Simulation summary

According to HSE06 hybrid DFT, gallium-site germanium paired with gallium-site zinc (Ge(Ga)–Zn(Ga)) in β-gallia (in its lowest form at each charge) (remark: the supercell may bias an open shell's anisotropy; not checked against measurements) has a transition level above the valence band top at a hydrostatic volume change of -1.5% (+1/0) of 0.697 eV, a transition level above the valence band top at a hydrostatic volume change of +1.5% (+1/0) of 0.752 eV, a transition level above the valence band top at -2% biaxial strain in the (001) plane (+1/0) of 0.615 eV, a transition level above the valence band top at +2% biaxial strain in the (001) plane (+1/0) of 0.768 eV, a transition level above the valence band top at -1% strain under uniaxial stress along [100] (+1/0) of 0.686 eV and a transition level above the valence band top at +1% strain under uniaxial stress along [100] (+1/0) of 0.763 eV.
At the HSE06 hybrid DFT level, Ta on Hf's site next to Y on Zr's site in HfZrO4 in Pc (an ordered alloy, in its lowest form at each charge) (remark: the supercell may bias an open shell's anisotropy; not checked against measurements) shows a transition level above the valence band top at a hydrostatic volume change of -1.5% (0/-1) of 4.840 eV, a transition level above the valence band top at a hydrostatic volume change of +1.5% (0/-1) of 4.761 eV, a transition level above the valence band top at -2% biaxial strain in the (001) plane (0/-1) of 4.842 eV, a transition level above the valence band top at +2% biaxial strain in the (001) plane (0/-1) of 4.789 eV, a transition level above the valence band top at -1% strain under uniaxial stress along [100] (0/-1) of 4.762 eV and a transition level above the valence band top at +1% strain under uniaxial stress along [100] (0/-1) of 4.827 eV.
According to HSE06 hybrid DFT, aluminum-site gallium paired with aluminum-site yttrium (Ga(Al)–Y(Al)) in corundum (aluminium oxide) (in its lowest form at each charge) (remark: the supercell may bias an open shell's anisotropy; its two charges lie on unlike sites or axes; not checked against measurements) has a transition level above the valence band top at a hydrostatic volume change of -1.5% (+1/0) of 0.468 eV, a transition level above the valence band top at a hydrostatic volume change of +1.5% (+1/0) of 0.507 eV, a transition level above the valence band top at -2% biaxial strain in the (001) plane (+1/0) of 0.460 eV, a transition level above the valence band top at +2% biaxial strain in the (001) plane (+1/0) of 0.372 eV, a transition level above the valence band top at -1% strain under uniaxial stress along [100] in the most favourable orientation (+1/0) of 0.500 eV and a transition level above the valence band top at +1% strain under uniaxial stress along [100] in the most favourable orientation (+1/0) of 0.481 eV.
According to HSE06 hybrid DFT, oxygen-site fluorine paired with zirconium-site gallium (F(O)–Ga(Zr)) in monoclinic zirconium oxide in P2_1/c, No. 14 (in its lowest form at each charge) (remark: not checked against measurements) has a transition level above the valence band top at a hydrostatic volume change of -1.5% (0/-2) of 5.179 eV, a transition level above the valence band top at a hydrostatic volume change of +1.5% (0/-2) of 4.922 eV, a transition level above the valence band top at +2% biaxial strain in the (001) plane (0/-2) of 4.757 eV, a transition level above the valence band top at -1% strain under uniaxial stress along [100] (0/-2) of 5.118 eV and a transition level above the valence band top at +1% strain under uniaxial stress along [100] (0/-2) of 4.966 eV.